| formula | symmetry | case | method | remark | result | experiment |
|---|---|---|---|---|---|---|
| PbCdS2O6 | Pm | - | PBE0@PBE | - | calculated band gap 4.63 eV | - |
| O$_{6}$Pb$_{2}$SnTi | I4mm | - | PBEsol | - | direction-averaged hole mass m$_{h}$ (harmonic mean) 0.615 m_0 | - |
| GaN$_{3}$Sc$_{2}$ | C2/m | on the lattice of Sc2AlN3 | LDA | - | mean nearest-neighbour distance 2.121 angstrom; ⟨d$_{NN}$⟩ (Ga site, 6-fold coordination) 2.131 angstrom | - |
| HfSe$_{4}$Zr | P$\bar{4}$m2 | - | LDA | doubtful: the gap is so narrow that the bands may be crossed or inverted | calculated minimum direct band gap 0.181 eV | - |
| IrLaPb$_{3}$ | I4mm | - | PBE | - | mean atomic volume 28.6 Å^3/atom | - |
| BaO$_{6}$SrTi$_{2}$ | Amm2 | +2.4% biaxial strain in the (001) plane, other dimensions held | PBEsol | without LO-TO splitting | highest Γ-point phonon frequency 644 cm^-1 | - |
| Ag$_{3}$NbS$_{4}$ | P$\bar{4}$3m | - | PET-MAD-S 1.6 (machine-learned potential) | - | mean atomic volume 28.2 Å^3/atom | - |
| 6H-ZnS | P63mc | -4.5% biaxial strain in the (0001) plane, other dimensions held | GLLB-SC | - | direction-averaged hole mass m$_{h}$ (harmonic mean) 0.482 m_0 | unstrained ZnS (phase not stated): hole mass 0.57 m_e (average weighted mass) |